an N vacancy near the interface of Si3N4 on the polar faces of Al0.25Ga0.75N (5.3 Å into the amorphous Si3N4 from interface 2, the N face, (000-1), of Al0.25Ga0.75N against Si3N4, at a site bonded to 3 Si) was studied in TASK (remark: one site in one model; one charge is only metastable; includes a wider rearrangement of the stack; a lower state of another sort isn't counted; the same calculation in HSE06 missed its lab check), where its E(+1/0) − EV, with EV of Al₀.₂₅Ga₀.₇₅N equals 3.99 eV.
an interstitial H atom near the interface of Al₂O₃ with Al₀.₂₅Ga₀.₇₅N(0001) (1.4 Å into the amorphous Al2O3 from interface 1, the Ga face, (0001), of Al0.25Ga0.75N against Al2O3, bonded to 1 H at charge +1, bonded to 1 Al + 1 Ga at charge -1) was studied in r²SCAN (remark: one site in one model; a metastable level in HSE06; the defect moves or rebonds away from this site; its depth differs with its charge; the same calculation in HSE06 missed its lab check), where its E(0/-1) − EV, with EV of Al₀.₂₅Ga₀.₇₅N equals 2.08 eV.